Computed values

We ran r²SCAN+rVV10 on polar orthorhombic (Pca21) Hf0.75Zr0.25O2 (stress-free, one quasi-random Hf24Zr8O64 cell, uniform polarization reversal with the polar and spacer layers swapping roles) (remark: another path to the same state is lower) and found that its volume per cation at the transition state is 35.45 Å³ and its calculated E_gap (at the transition state) is 5.28 eV. We ran DFT-HSE06 on interstitial H near the interface of Al2O3 on Si(001) (7.9 Å into the Si from interface 2, the lower (001) face of Si against Al2O3, bonded to 2 Si at charge +1, bonded to 1 Si at charge -1) (remark: one site in one model; a metastable level; this method missed its lab check) and found that its vertical trap level E_T − E_V(Si) for charge +1 → 0 is 0.89 eV, its relaxation energy after the vertical transition from charge +1 to 0 is 0.08 eV, its vertical trap level E_T − E_V(Si) for charge 0 → +1 is 0.75 eV, its relaxation energy after the vertical transition from charge 0 to +1 is 0.07 eV and its ΔQ = (Σ m_i ΔR_i²)^½ between charge states +1 and 0 is 1.0 amu^½ Å. We ran r²SCAN-D4//ωB97X-D3(BJ) on gaseous W(C2H4)(CO)5 (name: pentacarbonyl(ethylene)tungsten) (remark: not checked against measurements) and found that its vertical ionization potential is 8.13 eV and its adiabatic IP is 8.08 eV. When an unsupported (001) nanosheet comprising 6 cationic layers of orthorhombic Pca21-ZrO₂ (P ∥ c, 4 H₂O(ads) per face and 1 H⁺ transferred (+ face → − face) per 27 Å² cell) is calculated with HSE06 on r²SCAN+rVV10 geometries (remark: not checked against measurements; some molecules are loosely bound and turn easily; sensitive to the arrangement of H), the vacuum level of the positively polarized surface relative to the negatively polarized surface is -0.11 eV. We ran r²SCAN-D4//ωB97X-D3(BJ) on the gas-phase dissociation Pt(cod) → Pt + cod (cod: 1,5-cyclooctadiene) (remark: not checked against measurements; a ground state's spin is unsure) and found that its BDE at 0 K is 2.81 eV. When Cl atom transfer from adsorbed AlBr₂Cl to the Al-terminated Al₃Ta(110) surface, leaving AlBr₂* is calculated with harmonic transition-state theory on r²SCAN+rVV10//rev-vdW-DF2 (remark: the same calculation in rev-vdW-DF2 missed its lab check on barriers; no saddle was found on the path), the lg(k_fwd/s⁻¹) at 200 °C is 8.4, the lg(k_fwd/s⁻¹) at 300 °C is 9.4, the lg(k_fwd/s⁻¹) at 400 °C is 10.1 and the base-10 logarithm of the reactive sticking coefficient at 300 °C is 0.0. When an oxygen self-interstitial (Oᵢ) in monoclinic hafnium dioxide (P2₁/c) (net magnetization 1 μB (q = +1), 0 μB (q = 0)) is calculated with DD-r²SCAN (remark: one vibration describes it poorly; the host also self-traps holes; from an extrapolated curve; such barriers missed their lab check, and real ones can be far lower), the classical hole capture barrier at charge 0 from the configuration coordinate diagram is 0.00 eV and the hole capture barrier from Marcus theory (initial charge state 0) is 0.01 eV. When HF/Si(110):H, with each top-layer Si bonded to a single H (undissociated, 0.80 molecules/nm²) is calculated with HSE06-D3//r²SCAN+rVV10 (remark: not checked against measurements), the binding energy to the surface (negative if bound) is -0.13 eV. When a C atom (bonded to 3 H and Ga; C-Ga 1.97 Å; one of 2 alike) of intact adsorbed GaMe3 on (2×2)-O_hcp/Ru(0001) at θ_O = 0.25 (at a coverage of 0.99/nm²) is calculated with RPBE ΔSCF on r²SCAN+rVV10 geometries (remark: not checked against measurements; at best metastable, as a reacted form is lower), the C 1s CLS (ref.: C bonded to 3 H and Ga in GaMe3 gas, WF of adsorbate-free surface added) is -1.59 eV. We ran DFT-r2SCAN on one N atom replacing one O atom in a-In₂O₃ (charge 0, with N bonded to In at 2.13 Å, In at 2.13 Å, In at 2.22 Å, In at 2.34 Å) (remark: a learned potential made the glass) and found that its Bader effective charge of that N is -1.19 e. When a nitrogen self-interstitial (Nᵢ) in wurtzite gallium(III) nitride (P6₃mc) (charge 0, Cs symmetry, local vibrational mode: the highest of 4, mainly a stretch of N-N) is calculated with HSE06 at r²SCAN's lattice, the harmonic vibrational frequency is 1323 cm-1. We ran harmonic transition-state theory on RPBE//rev-vdW-DF2 on the reaction Mo(EtCp)* → Mo(cyclo[C(CH2CH2)CHCHCHCH])* + H* on Mo(110) and found that its lg(k_fwd/s⁻¹) at 200 °C is 4.5, its lg(k_fwd/s⁻¹) at 300 °C is 5.9, its lg(k_fwd/s⁻¹) at 400 °C is 6.9 and its log10 of the reverse reaction rate per site in s⁻¹ at unit coverages and 300 °C is 4.1. We ran ωB97M-V without VV10//ωB97X-D3(BJ) on gaseous TeO2F2 (name: difluorodioxotellurium) (remark: not checked against measurements) and found that its α_iso (static, electronic) is 6.46 Å³. When (cyclopentadienyl)trimethoxohafnium adsorbed on a full inhibitor layer of aniline (bound by aniline → C6H6N* + ½ H2; 2.0 per nm²), less one molecule per cell, on bare (110) face of tungsten (simulation cell cross-section 1.48 nm²) is calculated with transition-state theory on r²SCAN+rVV10 (remark: not checked against measurements; with estimated vibrations), the Arrhenius parameter E_a of molecular desorption at 250 °C is 3.21 eV, the log10 A (s⁻¹), molecular desorption, 250 °C is 24.4, the log10 of the molecular desorption rate constant in s⁻¹ at 150 °C is -13.9, the log10 of the molecular desorption rate constant in s⁻¹ at 250 °C is -6.6 and the log10 of the molecular desorption rate constant in s⁻¹ at 350 °C is -1.6. We ran DFT-r2SCAN on an In atom (bonded to 5 O; to 6 O without the defect; 2.62 Å from the defect) at an O vacancy holding one H (charge -1; as H on metal; the missing O was bonded to 2 In, 1 Ga and 1 Zn; nearest metals Ga at 1.7 Å, Zn at 2.6 Å, In at 2.6 Å, In at 3.0 Å and Zn at 3.4 Å) in amorphous InGaZnO4 of low density (4.75 g/cm³) (remark: not checked against measurements; a learned potential made the glass; it may ionize in a larger cell; metals trap two of the electrons, and in HSE06 such forms are almost never as stable as charge +1; includes a lasting rearrangement of the glass; without the cell's charged background, about 0.2 eV higher per unit of positive charge; with the core hole its sign may differ) and found that its initial-state In 1s core-level binding energy shift relative to the In average in the defect-free film is -0.01 eV and its initial-state In 1s core-level shift (CLS) from the same atom's binding energy in the pristine structure is 0.23 eV. We ran RPBE on a Si_3≡Si• centre near the interface of SiO₂ on Si₀.₇₅Ge₀.₂₅(001) strained to Si (0.8 Å into the Si0.75Ge0.25 from interface 2, total charge 0, reaction: Si• + HF → Si-F + H) (remark: one path at one site in one model; the released atom ends up bonded, not free; the products have a lower arrangement; not checked against measurements) and found that its energy of the reaction-path end point relative to the neutral dangling bond and HF at infinite separation is 0.12 eV. When the ligand transfer F* + BCl3 → Cl* + BFCl2, which hands Cl to a top Sc atom (originally bonded to 5 F) on ScF3(100) at its fivefold site (1.62 nm² cell) is calculated with transition-state theory on ωB97M-V//r²SCAN+rVV10 (remark: r2SCAN+rVV10 missed its lab check on barriers; a higher saddle may lie on the way; a lower path may exist; the products lie above the transition state; the saddle covers only a later part of the step), the log10(k/s⁻¹) from the adsorbed state at 150 °C is 9.9, the log10(k/s⁻¹) from the adsorbed state at 250 °C is 10.5 and the log10(k/s⁻¹) from the adsorbed state at 350 °C is 10.9. When the gas-phase dissociative electron attachment e⁻ + V(OiPr)3 → V(OiPr)2⁻ + OiPr is calculated with B2GP-PLYP-D3(BJ)//ωB97X-D3(BJ) (remark: not checked against measurements; spin-contaminated), the thermodynamic energy threshold E_thr at 0 K is 3.45 eV. When Sn_Hf defect in a free-standing 1T-HfS₂ monolayer is calculated with rev-vdW-DF2 (remark: a lower bound, as the guest's own compounds aren't counted; not checked against measurements), the E_f(q = 0), Hf-rich, μ_Sn = μ(α-Sn) is 4.12 eV and the E_f(q = 0), S-rich, μ_Sn = μ(α-Sn) is -0.59 eV. We ran DFT-PBEsol on interstitial B at the 1/2⟨111⟩ screw dislocation in Ta (Im-3m) (Burgers vector 1/2⟨111⟩, line along ⟨111⟩, one defect per 8.5 Å of line) and found that its distance between B and its closest neighboring atom at the core is 2.26 angstrom, its q_Löwdin(B) at the dislocation core is -0.82 e, its separation between the most favourable binding site and the centre of the dislocation core is 1.7 angstrom and its excess Voronoi volume of its most stable site in the clean dislocation core is 1.8 %. When near-interfacial oxygen vacancy in the Al₂O₃/GaN(0001) system (a-Al₂O₃/GaN(0001̄) N-face, interface 2, 3.8 Å into the a-Al₂O₃, site bonded to 4 Al) is calculated with TASK (remark: one site in one model; a metastable level in HSE06; the glass itself may hold the carrier; the same calculation in HSE06 missed its lab check), the defect transition level (+1/0) above E_V of GaN is 2.81 eV. When a Zn atom (bonded to 4 O; 3.69 Å from the defect) at interstitial H (charge +1; as a hydroxyl; nearest metals Zn at 2.3 Å, Ga at 2.4 Å, Ga at 2.8 Å, Zn at 3.0 Å and Zn at 3.1 Å) in a-GaZnO (Ga:Zn = 1:2) is calculated with DFT-r2SCAN (remark: such values missed their lab check; a learned potential made the glass; includes a lasting rearrangement of the glass), the ⁶⁷Zn NQCC (C_Q) is -16.6 MHz and the EFG asymmetry parameter η is 0.73. We ran r²SCAN+rVV10//rev-vdW-DF2 on the reaction SiF* + H* → HF* + Si* on Si-terminated MnP-type RhSi(011) (axes b < a < c) (remark: the same calculation in rev-vdW-DF2 missed its lab check) and found that its ΔE‡ from the separately adsorbed reactants is 2.03 eV. When the reaction Ta(HCl)(NH2)Cl3* → Ta(NH2)Cl3* + HCl* on N-terminated ε-TaN(10-11) is calculated with optB88-vdW//rev-vdW-DF2 (remark: the same calculation in rev-vdW-DF2 missed its lab check; freeing the products takes more than this barrier; no saddle, and the path may rise further; a reactant or product has no intact minimum), the barrier along the proposed path, relative to the adsorbed reactant is 0.00 eV. We ran DFT-HSE06 on a Ga dangling bond (backed by three N) near the interface of Si3N4 on GaN(1-100) (0.7 Å into the GaN from interface 1, total charge 0, reaction: Ga• + H2 → Ga-H + H) (remark: one path at one site in one model; a doubtful saddle; no saddle lies above both ends; not checked against measurements) and found that its E_TS − E_IS is 1.14 eV. When an anatase cell of 8 TiO₂ units with calcium replacing 1 of the titanium atoms and 2 H in the interstices (lowest-energy configuration in the search, zero-stress geometry, symmetry P1, a ≤ b along the parent anatase axes, single-domain crystal at constant strain, 0 K) is calculated with DFT (LDA) (remark: the same calculation in r2SCAN+rVV10 missed its lab check), the smallest eigenvalue of the static dielectric tensor is 21.3, the intermediate principal static dielectric constant is 33.1 and the max. principal static k-value is 35.4. When one Na atom on free-standing monolayer 1H-MoS2 with Re in place of one Mo is calculated with rev-vdW-DF2 on r²SCAN+rVV10 geometries (remark: the same calculation in r2SCAN+rVV10 missed its lab check), the binding strength at the deepest site, measured from the isolated atom (positive if bound) is 1.43 eV, the relative energy of the permeation transition state (reference: isolated atom) is 5.75 eV, the most favourable site energy, adatom on the perfect sheet taken as zero is -0.24 eV and the ΔE_TS for passing through the sheet (ref. adatom on pristine sheet) is 6.93 eV. We ran r²SCAN + harmonic transition-state theory on sulfur hopping between interstitial positions in copper dialuminide (I4/mcm) (along [001], the fastest diffusion direction) (remark: not checked against measurements; most of the impurity would be trapped at vacancies, so a measured diffusivity would be lower) and found that its log10 of the diffusion coefficient in m²/s at 100 °C is -23.0, its log10 of the diffusion coefficient in m²/s at 400 °C is -15.4, its log10 of the diffusion coefficient in m²/s at 800 °C is -11.8, its diffusion E_a (local Arrhenius slope, 400 °C) is 1.27 eV and its log₁₀ of the diffusivity prefactor in m²/s at 400 °C is -5.9. When an O atom (bonded to 1 In and 2 Ga; 3.31 Å from the defect) at an O vacancy holding one H (charge +1; as H on metal; the missing O was bonded to 1 In, 1 Ga and 1 Zn; nearest metals Ga at 1.7 Å, Zn at 1.9 Å, In at 2.9 Å, Zn at 3.5 Å and Ga at 3.5 Å) in amorphous In-Ga-Zn oxide (In:Ga:Zn = 1:2:1) is calculated with HSE06 on r²SCAN geometries (remark: such values missed their lab check; a learned potential made the glass; includes a lasting rearrangement of the glass), the NQCC C_Q for ¹⁷O is 5.59 MHz. When a near-interface Si dangling bond with three Si back-bonds at SiO₂/Si(001) (0.7 Å into the Si from interface 2, total charge +1, reaction: Si-H + H on an anion → bare Si + H2) is calculated with HISS + transition-state theory with a kT/h prefactor (remark: one path at one site in one model; an end point may not be fully relaxed; the same calculation in HSE06 missed its lab check), the log10 of the ZPE-corrected reverse rate constant in s⁻¹ at 125 °C is 8.3 and the log10 of the ZPE-corrected reverse rate constant in s⁻¹ at 400 °C is 10.4. We ran r²SCAN+rVV10 on perovskite-type BaTiO₃ in which zirconium replaces 7 of the titanium atoms in 8 formula units (single SQS, zero stress, space group P1) (remark: not checked against measurements; its symmetry isn't settled) and found that its ECoN(Zr) is 6, its greatest distance of any Zr atom from its ideal site is 0.04 angstrom, its avg. bond distance for Ti is 2.004 angstrom, its shortest Ti bond length is 1.958 angstrom, its ECoN(Ti) is 5.9 and its greatest distance of any Ti atom from its ideal site is 0.07 angstrom. When pyridine adsorbed on bare bixbyite Y2O3(111) (undissociated, 0.52 molecules/nm²) is calculated with rev-vdW-DF2//r²SCAN+rVV10, the binding energy to the surface (negative if bound) is -1.23 eV.